Computed values

Q: What does rev-vdW-DF2 give for Si$_2$H$_6$* → 2 SiH$_3$* on Cl-precovered Mo(110) (8.9 Cl/nm²) (1.12 nm² cell) (remark: this method missed its lab check on clean surfaces' barriers; the layer rearranges into a higher form than its reference, and a lower one may exist; only an estimate, as no saddle converged)?
A: The reverse activation barrier from the separately adsorbed products is 0.83 eV and the energy of the transition state relative to the gas-phase reactant is 1.02 eV.

Q: What does RPBE//rev-vdW-DF2 give for the reaction Si3H8* → SiH3SiH2* + SiH3* on Si-terminated tetragonal MoSi2(112) precovered with 16.9 Si per nm² (1.24 nm² cell) (remark: the surface itself rearranges; the layer rearranges into a lower form than its reference; the layer has a lower arrangement that the search missed; counts from the reactant's rearranged layer)?
A: The reverse activation barrier from the separately adsorbed products is 2.41 eV.

Q: What does optB88-vdW//rev-vdW-DF2 give for H abstraction from SiH$_4$* forming SiH$_3$* and H* on Ru(0001) functionalized with 2.5 acac per nm² (1.59 nm² cell, acac: acetylacetonate) (remark: the same calculation in rev-vdW-DF2 missed its lab check on clean surfaces' barriers)?
A: The reverse activation barrier from the separately adsorbed products is 0.52 eV and the energy of the transition state relative to the gas-phase reactant is -2.14 eV.

Q: What does RPBE//rev-vdW-DF2 give for the reaction H2* → 2 H* on Rh(111) precovered with 2.0 CH2CHCH2 per nm² (1.01 nm² cell)?
A: The reverse activation barrier from the separately adsorbed products is 0.58 eV, the energy of the transition state relative to the gas-phase reactant is -0.10 eV and the energy of the transition state less that on the clean surface, both relative to the gas is 0.09 eV.

Q: What does RPBE//rev-vdW-DF2 give for the reaction HI* → H* + I* on Al-terminated θ-CuAl2(001) precovered with 13.7 O per nm² (1.46 nm² cell) (remark: the surface itself rearranges; the layer rearranges into a lower form than its reference; the layer has a lower arrangement that the search missed; the barrier may be far too high, as the path may not begin at the reactant's lowest pose; the saddle has no imaginary mode on a rigid slab; counts from the reactant's rearranged layer; the top may be too high, as its layer is in a higher form than the reactant's; may include a further rebuilding of the surface; the saddle is mainly another motion than the bond's breaking)?
A: The reverse activation barrier from the separately adsorbed products is 3.98 eV.